V_O near the a-Al2O3/a-In3GaZn2O8 interface, a-Al2O3 side, 0.4 Å from interface 1, site with 3 Al nearest neighbors
functional: TASK
remark: one site in one model; shallow levels aren't counted; a lower structure may be missing
charge state stable throughout the band gap of amorphous In3GaZn2O8: 2 e

an O vacancy with added Cl near the interface of amorphous HfO2 on amorphous In3GaZn2O8, 0.5 Å into the amorphous In3GaZn2O8 from interface 1
functional: DFT (r2SCAN)
remark: one site in one model; shallow levels aren't counted
charge state stable throughout the band gap of amorphous In3GaZn2O8: 1 e